1. hexagonal Re5CN2 (space group P-6m2, hexagonal): r2SCAN meta-GGA density 18.15 g/cm³, energy above competing phases 207 meV/atom, cohesive energy 6.74 eV/atom, states at Fermi level 0.51 per eV per atom
2. tetragonal Zr2Ge2PS (space group P4mm, tetragonal): r2SCAN meta-GGA energy of formation -1.08 eV per atom
3. trigonal Ca18Na4K2O21 (space group P-3m1, trigonal): r2SCAN+rVV10 energy of formation -2.84 eV per atom
4. RbY20Ge18Te2 (space group Cmmm): r2SCAN meta-GGA net moment 0.00 μB per atom